{"formula": "Ru6CoAg", "sg": "P4/mmm", "case": "Au substituting for Co, 1 in 4", "xc": "PBEsol", "ΔE_sub [eV]": 1.21}
{"formula": "tetragonal NbLaPO", "sg": "No. 129", "case": "N incorporated on the O sublattice, 1 in every 8 substituted", "xc": "WC", "remark": "doubtful: it includes the strain energy of another functional's geometry", "ΔE_sub [eV]": 4.27}